| Formula | Symmetry | Method | Total magnetic moment per atom [μB/atom] |
|---|---|---|---|
| orthorhombic Au₂BaGeS₄ | I222 | r2SCAN meta-GGA | 0.00 |
| monoclinic vanadia | Cc | r²SCAN+rVV10 | 0.00 |
| WRe6Pt | P-6m2 | r2SCAN meta-GGA | 0.00 |
| cubic intermetallic Li₄YMg₁₂Al₁₂ | I4̄3m | r2SCAN meta-GGA | 0.00 |